DFT results

Formula  Symmetry  System  Theory  Remark  Result
antipolar Pbca phase of ZrO₂ with 3.12% cation-site Y and 1.56% anion-site H substitution  -  stress-free, one quasi-random Zr31YO63H cell  r²SCAN  not checked against measurements  relative energy with respect to the ferroelectric Pca2_1 phase -7.8 meV per formula unit
*CH₃CH(CH₃)NC(CH)NCH(CH₃)CH₃ → *CH₃CH(CH₃)NC(C)NCH(CH₃)CH₃ + *H on the Co/Si-terminated CoSi₂(110) facet  -  -  harmonic transition-state theory on rev-vdW-DF2  this method missed its lab check on barriers  200 °C forward rate constant, log10(k/s⁻¹) 9.9; 300 °C forward rate constant, log10(k/s⁻¹) 10.5; 400 °C forward rate constant, log10(k/s⁻¹) 10.9; log10 of the backward rate constant in site⁻¹ s⁻¹ at 300 °C and unit coverages 9.8
the reaction MoCl5* → MoCl4* + Cl* on Si-terminated Mo3Si(110) precovered with 3.0 N(CH3)2 per nm²  -  1.35 nm² cell  harmonic transition-state theory on rev-vdW-DF2  this method missed its lab check on clean surfaces' barriers; the layer rearranges into a higher form than its reference, and a lower one may exist; may be too fast, as any rise to the separated fragments isn't counted  200 °C forward rate constant, log10(k/s⁻¹) 10.8; 300 °C forward rate constant, log10(k/s⁻¹) 11.2; 400 °C forward rate constant, log10(k/s⁻¹) 11.4; log10 of the reactive sticking coefficient at 300 °C, neglecting site blocking by the layer 0.0
conversion of one adsorbed N₂H₄ to 2 adsorbed NH₂ species on the molybdenum (110) surface precovered by C₆H₆ at an areal density of 1.1 per nm²  -  1.75 nm² cell  rev-vdW-DF2  not checked against measurements  ΔE of reaction with adsorbates at infinite separation -2.74 eV
NH₂ on an initially clean (100) surface of ZrN  -  coverage 0.73 per nm², intact  r²SCAN+rVV10  the program warned about an electronic state  E_def,surf 0.61 eV; adsorbate strain energy (distortion/interaction analysis) 0.02 eV; interaction energy of adsorbate and substrate frozen in their adsorbed geometries -4.21 eV; ΔEc,nl on adsorption (nonlocal dispersion term) -0.13 eV; adsorption ΔZPE 0.18 eV; maximum harmonic frequency of the adsorbate 3518 cm-1
amorphous indium-zinc oxide (1:2 In:Zn)  -  Zn atom (bonded to 4 O; 2.48 Å from the defect) at interstitial H (charge -1; as a hydroxyl; nearest metals Zn at 2.2 Å, Zn at 2.4 Å, Zn at 2.5 Å, Zn at 2.5 Å and Zn at 2.6 Å)  LAK on r²SCAN geometries  such values missed their lab check; a learned potential made the glass; it may ionize in a larger cell; metals trap two of the electrons, and in HSE06 such forms are almost never as stable as charge +1; includes a lasting rearrangement of the glass  ⁶⁷Zn NMR quadrupolar coupling parameter C_Q -23.4 MHz
free-standing HfO₂ slab (parent phase: non-polar orthorhombic Pbcn, orientation: (100), cation layers: 6)  -  indexed on a 4.9 × 5.7 × 5.2 Å cell, with 1 × (O replaced by NH) on each face per 30 Å² cell  r²SCAN on r²SCAN+rVV10 geometries  not checked against measurements; it may have no barrier to the lower form; only metastable  surface energy γ (mean of both faces, relative to the crystal and free NH3 and H2O at 0 K) 2.9 J m⁻²; energy with respect to the bulk monoclinic (P21/c) phase and isolated NH₃ and H₂O molecules at 0 K 973.5 meV per cation; E_sub per O replaced by NH (referenced to the clean slab, NH₃ consumed, H₂O formed, negative if favored) 1.362 eV
ordered Hf₀.₅Zr₀.₅O₂  Pc  Ta replacing Hf complexed with Y replacing Hf (TaHf–YHf), polar orthorhombic phase, Hf and Zr in alternate (001) planes, charge +1, spin 1/2, about C1 symmetry, nucleus: Y with 7 O at 2.15 to 2.42 Å, part of the defect, 4.64 Å from the atom with the most spin  PBEsol on HSE06 geometries  a lower, rearranged state exists  site spin magnetisation (Voronoi-cell integration) 0.004 electrons
clean m-ZrO₂(001)  -  O atom (in C5H7O2; bonded to C, and to 2 Zr of the surface) of reacted acetylacetone (enol) (split into C5H7O2 (on Zr) and H (on O)), coverage 0.93 per nm²  r²SCAN on r²SCAN+rVV10 geometries  the surface is metastable, as it has a lower form; other products may be lower  ground-state Bader charge of O -1.26 e; final-state partial charge on O from Bader analysis, including the charge of the core hole -0.77 e; core-hole-induced increase in the adsorbate's Bader electron count (overestimates CT) 0.19
adsorbed Al atom on Rh(100)  -  -  rev-vdW-DF2  -  shortest Al–Rh bond length between adsorbate and surface 2.46 angstrom
rhombohedral LaAlO3  R-3c  vanadium (V, which isn't a vacancy) on Al's site, charge +2  r²SCAN  -  O Bader charge (mean of 6 atoms, 1.9 Å from defect centre) -1.32 e; La Bader charge (mean of 8 atoms, 3.4 Å from defect centre) 2.16 e; Al Bader charge (mean of 2 atoms, 3.8 Å from defect centre) 2.52 e
cubic yttrium oxide  Ia3̄  N replacing O complexed with H in an interstitial position (N_O–Hᵢ), charge -1, spin 1/2, about C1 symmetry, nucleus: Y with 6 O at 2.27 to 2.35 Å, 3.76 Å from the atom with the most spin  PBEsol on HSE06 geometries  hardly checked against measurements for such a metal; this charge is never the stable one; the orbital term is left out, and may be large; the isotropic part lacks core polarization  ⁸⁹Y Fermi contact coupling a_iso -37.9 MHz; axial component b of the ⁸⁹Y hyperfine tensor (where A∥ = a + 2b) -1.40 MHz
Ga-substituted SrZrO₃ perovskite (2 Ga replacing Zr, 1 O vacancy, 8-f.u. cell)  -  lowest arrangement found, stress-free, space group Amm2, pseudocubic axes a ≤ b ≤ c  PBEsol  not checked against measurements; its symmetry isn't settled; includes local shifts around the defects  mean Zr polar displacement ⟨ua⟩ 0.010 angstrom; mean polar off-centring of zirconium along the b axis 0.010 angstrom; c component of the average Zr polar displacement 0.000 angstrom
amorphous In-Ga oxide (In:Ga = 1:5)  -  interstitial H (charge 0; as H on metal; nearest metals Ga at 2.2 Å, Ga at 2.9 Å, In at 3.1 Å, Ga at 3.3 Å and Ga at 3.3 Å)  HSE06  not checked against measurements; a learned potential made the glass; the structure isn't a minimum in HSE06  formation energy of this charge state above the mean of its two neighbours, positive if never stable, hydride only at -1 1.91 eV
InGaZnO₄ (IGZO)  P2/m  N replacing O complexed with a Zn-on-Ga antisite (NO–ZnGa), with its cations ordered, on the O site with 1 Ga + 3 In neighbours at a mean 2.15 Å, net spin 1 μB at charge +3 and 2 μB at charge +2, in a metastable form at charge +2  HISS  it has rearranged away from the named sites; an unsure charge correction; such values missed their lab check  Franck–Condon relaxation energy in charge state +3 after a vertical transition from charge state +2 1.25 eV; dimensionless Huang–Rhys coupling constant S for the defect relaxing in charge state +3 from its charge +2 geometry 50; ħω_eff, charge state q = +3, along the +3/+2 configuration coordinate 21 meV; ħω_eff, charge state q = +2, along the +3/+2 configuration coordinate 20 meV; free-to-bound emission linewidth at 0 K (hole capture in charge state +2) 0.48 eV
Ca_i in amorphous ZrO₂  -  charge +2, Fermi level at mid-gap, mean over cells' lowest sites  PBEsol on r²SCAN geometries  not checked against measurements; a learned potential made the glass  solution energy relative to bulk Ca -4.63 eV; solution energy relative to a free Ca atom -6.74 eV
hydroxylated hexagonal La2O3(0001), with 10.0 OH per nm²  -  band of the Mo-O stretch of O bonded to La and Mo (one mode per cell) at the reacting site after the step O-H* + MoO2Cl2 → O-MoO2Cl* + HCl, 1.2 nm² cell  PBEsol  one of several forms of this termination; the product may have lower forms  mean bond distance of the stretching bonds 1.758 angstrom
amorphous gallium-zinc oxide (5:1 Ga:Zn)  -  Ga atom (bonded to 5 O; 4.00 Å from the defect) at an O vacancy (charge 0; the missing O was bonded to 3 Ga; nearest metals Ga at 1.5 Å, Ga at 1.6 Å, Ga at 2.1 Å, Ga at 3.6 Å and Ga at 3.7 Å)  HSE06 on r²SCAN geometries  such values missed their lab check; a learned potential made the glass  ⁷¹Ga C_Q 13.1 MHz
ordered Mg₀.₂₅Zn₀.₇₅Se  P4̄3m  Ag replacing Mg (AgMg), an ordered alloy, in the growth that favours it most, with chemical potentials relative to the elements of -0.18 eV for Ag and -2.9 eV for Mg  r²SCAN with HSE06 band edges + a polaron self-interaction correction  not checked against measurements  defect formation energy ΔHD,q (q = 0, EF = EV) 0.69 eV
first transition state in the aqueous cleavage of the Si-N bond of Si(CH3)2(NH2)-NHSiH3 (a cluster model of SiCN) by HO2⁻ (keeping its O-O bond)  -  3 further explicit waters, etchant at 1 mol/L, associative path; at this point: Si-O forms  ωB97M-V/SMD//B3LYP-D4  -  Wiberg bond index of the Si–N bond to the leaving group 0.65; IAO atomic charge at the Si centre 1.56 e; intrinsic atomic orbital (IAO) charge of the departing nitrogen -1.16 e; Wiberg bond order (WBO) of the forming silicon–oxygen bond 0.18
the aqueous cleavage of the Si-N bond of Si(OSiH3)3-NHSiH3 (a cluster model of silicon oxynitride) by HO2⁻ (keeping its O-O bond)  -  3 further explicit waters, etchant at 1 mol/L, associative path  PBE0-D3(BJ)/SMD//B3LYP-D4  this method missed its lab check; the change with temperature is unreliable; ωB97M-V's Si-N barriers are far below those from measured etch rates  base-10 logarithm of the per-bond Eyring rate in s⁻¹ at 80 °C and an etchant concentration of 1 mol L⁻¹ 5.7
H_i near the amorphous-Al₂O₃/β-Ga₂O₃(2̄01) heterointerface  -  0.2 Å into the β-Ga2O3 from interface 1, bonded to 1 O at charge +1, bonded to 3 Al at charge -1, Fermi level at the VBM of β-Ga2O3, against H2 molecules  r²SCAN  one site in one model; includes a wider rearrangement of the stack; not converged with the cell's size; not checked against measurements  ΔEf, charge state +1 -2.13 eV
gas-phase reaction SiH₃N(CH₃)₂ + CH₃SH → SiH₃SCH₃ + HN(CH₃)₂  -  -  ωB97M-V//ωB97X-D3(BJ)  this method missed its lab check on activation energies; part of the path wasn't followed, so the barrier may be higher  ΔH‡ (298 K, singlet path, vs. separated reactants) 63.7 kJ mol⁻¹
reaction Pt(CH3)2(cod)* + O* → Pt(CH3)2* + cyclo[CH(O)CH2CH2CHCHCH2CH2CH]* on Pt(111)  -  cod: 1,5-cyclooctadiene  harmonic transition-state theory on RPBE//rev-vdW-DF2  only an estimate, as no saddle converged  log10 of the forward reaction rate per site in s⁻¹ at unit coverages and 200 °C 2.4; log10 of the forward reaction rate per site in s⁻¹ at unit coverages and 300 °C 4.7; log10 of the forward reaction rate per site in s⁻¹ at unit coverages and 400 °C 6.4; log10 of the backward rate constant in site⁻¹ s⁻¹ at 300 °C and unit coverages -0.9